First-principles data

Task: estimate the PBEsol result for MgSSe$_{2}$Zn$_{2}$ in P3m1, #156.
Answer: cell volume per atom 22 A^3/atom

Task: estimate the mBEEF result for B substituting for Ge in In2Ge2O7 in Fd-3m (1 in 8).
Answer: cell spin magnetic moment 1 Bohr magnetons and maximum spin magnetic moment on a single atom 0.427 Bohr magnetons

Q: What does WC give for a (11-20)-oriented surface of Al$_{6}$NiRh$_{3}$ in P3m1, #156 (t$_{film}$ = 4.1 Å)?
A: The work function Φ is 4.4 eV.

Q: What does r2SCAN give for silicon incorporated on the carbon sublattice (SiC) in AuC$_{2}$Ti$_{4}$Zn in P-6m2, #187 (1/8 substitution)?
A: The substitution energy E$_{sub}$ is 3.6 eV.

Task: estimate the HSE06 result for Pb substituting for Cd in chalcopyrite CdSnP2 in I-42d (1 in 8).
Answer: calculated energy separation between the highest filled and lowest empty states 0.000 eV

Task: estimate the r2SCAN result for a (100)-oriented surface of LaNiO$_{4}$Sr in I4mm, #107 (t$_{film}$ = 5.7 Å).
Answer: average nearest-neighbor distance 2.103 Å, vertical distance between the film's topmost and bottommost nuclei 4.335 Å and closest atom–atom distance 1.858 Å

Q: What does DSH give for molybdenum incorporated on the chromium sublattice (MoCr) in AgCr$_{2}$H$_{4}$O$_{10}$Sc in P-1, #2 (1/6 substitution)?
A: The calculated max. energy gap near E$_{F}$ is 4.453 eV and the calculated energy separation between the highest filled and lowest empty states is 4.453 eV.

Task: estimate the r2SCAN result for CuPt$_{3}$ in R-3m, #166.
Answer: cell volume per atom 14 A^3/atom

Task: estimate the HSE06 result for a (001)-oriented surface of Au$_{2}$Nb$_{2}$V in I4/mmm, #139 (t$_{film}$ = 7.6 Å) (remark: doubtful).
Answer: density of electronic states g(E) within roughly 0.2 eV on either side of the Fermi level 0.779 states/eV per atom

Q: What does GAM give for a neutral vacancy on the molybdenum sublattice (v$_{Mo}$) in MoNbV$_{2}$ in P4/mmm, #123 (periodic cell with 32 atoms)?
A: The density of electronic states g(E) within roughly 0.4 eV on either side of the Fermi level is 1.364 states/eV per atom.

Task: estimate the HISS+SOC result for a (110)-oriented surface of CaPt$_{2}$Y in P4/mmm, #123 (t$_{film}$ = 4.9 Å).
Answer: work function Φ 2.9 eV

Task: estimate the N12 result for Be$_{4}$CdTe$_{5}$ in I-4m2, #119.
Answer: conduction-band effective mass 0.38 mₑ

Q: What does r2SCAN give for Y2Se3S in P1?
A: The arithmetic mean of the Voigt and Reuss shear moduli is 26.77 GPa, the polycrystalline Young's modulus (Hill) is 70.79 GPa, the alloy formation enthalpy from the C2/m parent compounds YS$_{2}$ and YSe$_{2}$ is 18.96 meV atom⁻¹, the Hill-averaged Poisson ratio is 0.322, the aggregate compressional wave velocity V$_{P}$ is 4.602 km/s and the S-wave velocity of the polycrystalline material is 2.358 km/s.

Q: What does HISS give for the (100) surface of CsBi2F7 in Cmmm (3.6 Å film)?
A: The calculated bandgap is 5.8 eV.

Q: What does r2SCAN give for a film with its surfaces parallel to the (10-10) planes of Co$_{2}$Ga$_{3}$RhZr$_{3}$ (thickness ≈ 12 Å, indices referred to the ordered cell, Mn substituted for the outermost Co)?
A: The net magnetization is 0.4 μB/atom.

In the lab, Ga0.6In0.4P (alloy, F-43m) shows a band gap of 1.85 eV (approximate, 30-35 nm film made by In ion implantation into GaP(111) and annealing).
Q: What does HSEsol+SOC give for a (100)-oriented surface of Ga$_{3}$In$_{2}$P$_{5}$ in I-4m2, #119 (t$_{film}$ = 7.9 Å)?
A: The calculated direct band gap is 2.061 eV.